Calculated properties

Mn₃PdTi₄ in P4/mmm, tetragonal, +0.8% [110] uniaxial strain
functional: r2SCAN
remark: doubtful
density of states within about 0.2 eV of the Fermi level: 0.710 states/eV per atom
spin polarisation near the Fermi level: -54.43 %
largest spin moment on one atom: 2.518 μB
energy relative to the unstrained cell: 0.558 meV/atom
uniaxial stress, positive in tension: 1.467 GPa

Al₆NiRh₃ in Amm2, orthorhombic
functional: PBEsol
density of states within about 0.2 eV of the Fermi level: 0.447 states/eV per atom

AlMg₂Pt in P6₃/mmc, hexagonal
functional: r2SCAN
density of states within about 0.2 eV of the Fermi level: 0.265 states/eV per atom

Ga₅Ni₂RhRu₂ in R3̄m, rhombohedral, +1% [0001] uniaxial strain
functional: rSCAN
density of states within about 0.2 eV of the Fermi level: 0.391 states/eV per atom

Ru6PtNi2 in P-3m1
functional: HISS
density of states within about 0.2 eV of the Fermi level: 0.789 states/eV per atom

Fe₂SiZn in P4/mmm, tetragonal, +3% [001] uniaxial strain
functional: LDA (VWN)
density of states within about 0.2 eV of the Fermi level: 0.967 states/eV per atom
mean Fermi velocity: 2.722 10⁵ m/s
spin polarisation near the Fermi level: -61.67 %
largest spin moment on one atom: 0.697 μB

CuFePdPt in I4̄m2, tetragonal
functional: PBEsol
density of states within about 0.2 eV of the Fermi level: 0.471 states/eV per atom
mean Fermi velocity: 4.928 10⁵ m/s
spin polarisation near the Fermi level: -35.94 %
largest spin moment on one atom: 3.126 μB
magnetocrystalline anisotropy per volume (positive for an easy axis): -0.942 MJ/m³
orbital moment of the most magnetic element: 0.081 μB

CoCuNi₂Sn₄ in P3m1, trigonal
functional: HSE06
density of states within about 0.2 eV of the Fermi level: 0.418 states/eV per atom

Ca₃MgN₂Sb₂Zn₂ in Pm, monoclinic
functional: PBEsol
density of states within about 0.2 eV of the Fermi level: 0.094 states/eV per atom

A15 SnTa₃, +3% [111] uniaxial strain
functional: HSE06
density of states within about 0.2 eV of the Fermi level: 0.719 states/eV per atom

CoNi₃ in P6̄m2, hexagonal, (0001)-plane biaxial strain: +1.5%
functional: N12
remark: doubtful: the average over energy may be far from the value at the Fermi level itself, and can even change the other way
density of states within about 0.2 eV of the Fermi level: 1.512 states/eV per atom

ordered Ti₂In₀.₅Ga₀.₅C in R3̄m, rhombohedral
functional: vdW-DF3-opt2
density of states within about 0.2 eV of the Fermi level: 0.360 states/eV per atom

Fe₆NiPt in Fm3̄m, cubic, +2.25% equibiaxial strain in (110), other strain components zero
functional: PBEsol
remark: doubtful
density of states within about 0.2 eV of the Fermi level: 1.095 states/eV per atom
spin polarisation near the Fermi level: -67.53 %

La5SbBi4 in I4/m, +2% uniaxial strain along [001], other dimensions held
functional: PBEsol
density of states within about 0.2 eV of the Fermi level: 0.146 states/eV per atom
energy relative to the unstrained cell: 5.322 meV/atom
uniaxial stress, positive in tension: 2.374 GPa

MoPt7 in P-6m2
functional: HSE06
density of states within about 0.2 eV of the Fermi level: 0.902 states/eV per atom
shear modulus (Hill average): 68.31 GPa
Young's modulus (Hill average): 189.7 GPa
elastic constant C11: 411.9 GPa
elastic constant C12: 216.2 GPa
elastic constant C13: 228.8 GPa

RuGe in P6/mmm, on the lattice of FeGe
functional: LDA
density of states within about 0.2 eV of the Fermi level: 1.135 states/eV per atom
largest spin moment on one atom: 0.000 μB

Co₈Pt in I4/mmm, tetragonal, +1% [110] uniaxial strain
functional: HLE17
density of states within about 0.2 eV of the Fermi level: 0.778 states/eV per atom
spin polarisation near the Fermi level: -73.27 %
largest spin moment on one atom: 1.777 μB

A15 CoV₃, +3% [110] uniaxial strain
functional: LDA (VWN)
remark: doubtful: the average over energy may be far from the value at the Fermi level itself, and can even change the other way
density of states within about 0.2 eV of the Fermi level: 0.842 states/eV per atom

AuC₂HgSc₄ in P6̄m2, hexagonal
functional: WC
density of states within about 0.2 eV of the Fermi level: 0.730 states/eV per atom

Co₂Nb₃NiSi₃ in P3m1, trigonal
functional: LAK
density of states within about 0.2 eV of the Fermi level: 0.321 states/eV per atom

ordered MnS₀.₂₅Se₀.₇₅ in Amm2, orthorhombic
functional: PBEsol
remark: not the ground state
density of states within about 0.2 eV of the Fermi level: 0.555 states/eV per atom
spin polarisation near the Fermi level: -43.11 %
largest spin moment on one atom: 4.278 μB

F₆TiY in Fm3̄m, cubic
functional: PBEsol
density of states within about 0.2 eV of the Fermi level: 0.877 states/eV per atom
spin polarisation near the Fermi level: 100 %
largest spin moment on one atom: 0.686 μB

C₅Si₂TiW₂ in P3m1, trigonal
functional: r2SCAN
remark: doubtful: the average over energy may be far from the value at the Fermi level itself, and can even change the other way
density of states within about 0.2 eV of the Fermi level: 0.455 states/eV per atom

Hf4InGa in Cmmm
functional: rSCAN
density of states within about 0.2 eV of the Fermi level: 0.365 states/eV per atom

Co₂FePd in P3m1, trigonal
functional: rMS-RPBEl
density of states within about 0.2 eV of the Fermi level: 0.855 states/eV per atom
mean Fermi velocity: 3.299 10⁵ m/s
spin polarisation near the Fermi level: -65.09 %
largest spin moment on one atom: 2.813 μB

Pt3Cu2Zn3 in Immm
functional: PBEsol
density of states within about 0.2 eV of the Fermi level: 0.240 states/eV per atom

L21 Co₂CrGe
functional: r2SCAN
density of states within about 0.2 eV of the Fermi level: 0.479 states/eV per atom
mean Fermi velocity: 2.784 10⁵ m/s
spin polarisation near the Fermi level: 94.44 %
largest spin moment on one atom: 2.306 μB

Zr5TaGe4 in P4/m, +2% biaxial strain in the (001) plane
functional: PBEsol
remark: doubtful: the k-mesh, or the interpolation on it, may be too coarse
density of states within about 0.2 eV of the Fermi level: 0.623 states/eV per atom

AlNi₂PtSc₄ in R3̄m, rhombohedral, (0001)-plane biaxial strain: -1%
functional: HSE12s
density of states within about 0.2 eV of the Fermi level: 0.495 states/eV per atom
energy relative to the unstrained cell: 2.109 meV/atom
mean in-plane stress, positive in tension: -1.940 GPa

Cu₅Ge in C2/m, monoclinic
functional: r2SCAN
density of states within about 0.2 eV of the Fermi level: 0.281 states/eV per atom

Br₆MoV in R3̄, rhombohedral
functional: PBEsol
density of states within about 0.2 eV of the Fermi level: 0.649 states/eV per atom
spin polarisation near the Fermi level: 99.96 %
largest spin moment on one atom: 2.107 μB

ordered InGaS₀.₅Te₂.₅ in Cm, monoclinic, (100)-plane biaxial strain: +4.5%
functional: PBEsol
density of states within about 0.2 eV of the Fermi level: 0.072 states/eV per atom
energy relative to the unstrained cell: 21.20 meV/atom
mean in-plane stress, positive in tension: 2.252 GPa